First-principles data

Q: What does HSE06 on r2SCAN+rVV10 geometries give for wurtzite ZnS alloyed with Mg at 25% of the cation sites (fully relaxed, one Zn36Mg12S48 SQS, lowest unconstrained polarization switching pathway found for 48 f.u.)?
A: The computed energy band gap (at the transition state) is 3.58 eV.

Task: estimate the HSE06 on r2SCAN+rVV10 geometries result for Mg+W co-substituted Hf0.5Zr0.5O2 with the tetragonal P42/nmc structure (cation-site fractions: 6.25% Mg, 6.25% W) (zero pressure, one Hf14Zr14Mg2W2O64 SQS) (remark: not checked against measurements; the tetragonal cell is distorted, and is tetragonal only on average).
Answer: computed energy band gap (counting any defect levels) 4.38 eV

Task: estimate the r²SCAN result for orthorhombic Pbcn Hf0.5Zr0.5O2 (ε_xx = ε_yy = +3% referred to the polar phase's (011) plane, this phase's own lowest-energy orientation, one SQS realization, Hf16Zr16O64) (remark: not checked against measurements).
Answer: computed energy band gap 4.81 eV

Q: What does r2SCAN+rVV10 give for titanium-doped Hf0.5Zr0.5O2 in the polar Pca2_1 phase, Ti on 12.5% of cation sites ((111) film, +2% epitaxial strain, one Hf14Zr14Ti4O64 SQS supercell) (remark: not checked against measurements)?
A: The computed energy band gap (counting any defect levels) is 3.37 eV.

Q: What does HSE06 on r2SCAN+rVV10 geometries give for wurtzite Zn0.67Mg0.33O with Si on 4.17% of the cation sites and compensating vacancies on 4.17% of the cation sites (stress-free, one quasi-random Zn28Mg16Si2O48 cell, uniform polarization reversal through the layered hexagonal structure)?
A: The computed energy band gap (at the transition state) is 3.17 eV.

Q: What does HSE06 on r2SCAN+rVV10 geometries give for 1L-PtS2 on polar 1L-Ga2Te3 (α-In2Se3 type) (2×2/√3×√3 stacking, 30° rotation, mismatch taken up by the polar layer, its dipole and fourfold-coordinated side facing PtS2) (remark: not checked against measurements)?
A: The computed energy band gap is 0.37 eV.

Task: estimate the HSE06 on r2SCAN+rVV10 geometries result for rutile-phase TiO2 containing 1 Sc and 1 P in place of Ti atoms per 16 formula units (lowest-total-energy arrangement found, relaxed lattice and positions, Fmm2) (remark: not checked against measurements).
Answer: computed energy band gap 3.32 eV

Q: What does optB86b-vdW give for a parallel bilayer of Bi2Te3 in AbCaB CaBcA stacking (sites lettered from the bottom, anions in capitals) (remark: not checked against measurements)?
A: The computed energy band gap is 0.61 eV.

Task: estimate the r²SCAN result for ZrO2:Ca (Pca2₁, 6.25% cation-site substitution, 3.12% of O sites vacant for charge balance) (ε_xx = ε_yy = 0% referred to the polar phase's (111) plane, this phase's own lowest-energy orientation, one SQS realization, Zr30Ca2O62) (remark: not checked against measurements; the best-oriented polar phase is strongly distorted).
Answer: computed energy band gap (counting any defect levels) 4.21 eV

Q: What does r²SCAN give for Hf0.5Zr0.5O2:Lu (Pca2₁, 6.25% cation-site substitution, 1.56% of O sites vacant for charge balance) (ε_xx = ε_yy = 0% referred to the polar phase's (001) plane, this phase's own lowest-energy orientation, one SQS realization, Hf15Zr15Lu2O63) (remark: not checked against measurements)?
A: The computed energy band gap (counting any defect levels) is 3.88 eV.

Task: estimate the HSE06 on r2SCAN+rVV10 geometries result for a bilayer of GaSe-type GaInTe2 (Te-Ga-In-Te from the bottom) in AbbA CbbC stacking (stacking written from the bottom layer up, anion sites capitalized) (remark: not checked against measurements).
Answer: computed energy band gap 1.56 eV

Q: What does GGA-PBEsol give for rs-Zn0.67Mg0.33O with 4.17% In and 2.08% charge-compensating vacancies on the cation sites (zero pressure, one Zn29Mg16In2O48 SQS) (remark: the same calculation in HSE06 missed its lab check)?
A: The computed energy band gap (counting any defect levels) is 1.47 eV.

Task: estimate the HSE06 on r2SCAN+rVV10 geometries result for 1L-SnS2 on polar 1L-Ga2Se3 (α-In2Se3 type) (1×1 top layer, 1×1 polar bottom layer strained to fit, its intrinsic dipole pointing to SnS2 above its fourfold side) (remark: not checked against measurements; rough, as the gap is nearly or fully closed).
Answer: computed energy band gap 0.00 eV

Task: estimate the HSE06 on r2SCAN+rVV10 geometries result for zinc blende AlN with Li on 8.33% of the cation sites and P on 8.33% of the cation sites (stress-free, one quasi-random Al40Li4P4N48 cell) (remark: this method missed its lab check).
Answer: computed energy band gap (counting any defect levels) 2.29 eV

Q: What does DFT-LDA give for layered hexagonal (held flat) AlN with Mg on 12.5% of the cation sites and Hf on 12.5% of the cation sites, with the dopants confined to every second basal plane (Al36Mg6Hf6N48 cell at its equilibrium lattice parameters) (remark: the same calculation in HSE06 missed its lab check)?
A: The computed energy band gap (counting any defect levels) is 1.45 eV.

Task: estimate the rev-vdW-DF2 with spin-orbit coupling result for a bilayer of GaSe-type GaInS2 (S-Ga-In-S from the bottom) on SnSe2 in AbC BccB stacking (stacking order: bottom → top, anions: uppercase, in-plane lattices: strained to match) (remark: not checked against measurements).
Answer: computed energy band gap 0.54 eV

Task: estimate the DFT-LDA result for ZB GaN containing 12.5% magnesium and 12.5% tin (cation basis) (zero pressure, one Ga36Mg6Sn6N48 SQS) (remark: the same calculation in HSE06 missed its lab check).
Answer: computed energy band gap (counting any defect levels) 1.16 eV

Q: What does HSE06 on r2SCAN+rVV10 geometries give for wurtzite AlN alloyed with Fe at 8.33% of the cation sites (zero stress, single Al44Fe4N48 SQS, homogeneous polarization switching via the nonpolar h-BN-like phase) (remark: an electronic state is unsure)?
A: The computed energy band gap (at the transition state) is 2.12 eV.

Q: What does HSE06 on r2SCAN+rVV10 geometries give for Hf0.75Zr0.25O2:Gd (Pca2₁, 6.25% cation-site substitution, 1.56% of O sites vacant for charge balance) (fully relaxed, one Hf23Zr7Gd2O63 SQS, lowest unconstrained polarization switching pathway found for 32 f.u.) (remark: 4f levels left out)?
A: The computed energy band gap (at the transition state) is 5.06 eV.

Task: estimate the HSE06 on r2SCAN+rVV10 geometries result for polar o-Hf0.5Zr0.5O2 co-doped on the cation sublattice with Si (6.25%) and Ce (6.25%) (zero pressure, one Hf14Zr14Si2Ce2O64 SQS) (remark: not checked against measurements).
Answer: computed energy band gap (counting any defect levels) 4.09 eV

Task: estimate the HSE06 on r2SCAN+rVV10 geometries result for wurtzite ZnO doped with Y (8.33% of cation sites), charge-compensated by cation vacancies (4.17% of cation sites) (fully relaxed, one Zn42Y4O48 SQS, lowest unconstrained polarization switching pathway found for 48 f.u.).
Answer: computed energy band gap (at the transition state) 2.67 eV

Task: estimate the DFT-LDA result for rock salt ZnO with La on 4.17% of the cation sites and compensating vacancies on 2.08% of the cation sites (stress-free, one quasi-random Zn45La2O48 cell) (remark: the same calculation in HSE06 missed its lab check).
Answer: computed energy band gap (counting any defect levels) 1.32 eV

Task: estimate the HSE result for Al+P co-substituted Hf0.5Zr0.5O2 with the tetragonal P42/nmc structure (cation-site fractions: 3.12% Al, 3.12% P) (zero pressure, one Hf15Zr15AlPO64 SQS) (remark: not checked against measurements; the tetragonal cell is distorted, and is tetragonal only on average).
Answer: computed energy band gap (counting any defect levels) 5.83 eV

Task: estimate the HSE06 on r2SCAN+rVV10 geometries result for Mg and W co-doped wurtzite AlN (6.25% and 2.08% of cation sites, respectively) (zero pressure, one Al44Mg3WN48 SQS) (remark: this method missed its lab check).
Answer: computed energy band gap (counting any defect levels) 2.95 eV